Zr₂Al₂O₇ in the amorphous state, reaction Zr-O + H2 → Zr-H + H-O of one molecule with one Zr-O bond, site: 2.17 Å Zr–O bond (typical), attacked Zr CN 7 (O), leaving O with 1 Al and 2 Zr neighbours at 97° and 107° to the bond, molecule present, not yet reacted; r²SCAN+rVV10 (remark: a learned potential made the glass); Bader charge on the attacked Zr atom: 2.66 e; atoms-in-molecules (AIM) net charge of the leaving oxygen: -1.42 e; Bader charge of the molecule's attacking hydrogen: 0.01 e; QTAIM charge of the transferred H atom: -0.05 e